GFN1-xTB (tight binding) run on Ga7AlP3As5 (Cm) (remark: without LO-TO splitting) finished: highest phonon wavenumber at q = 0 (without LO–TO splitting) = 385 cm⁻¹
DFT-PBE run on Ti-Mo-Al compound TiMoAl2 (P4/mmm) (remark: without LO-TO splitting) finished: highest phonon wavenumber at q = 0 (without LO–TO splitting) = 311 cm⁻¹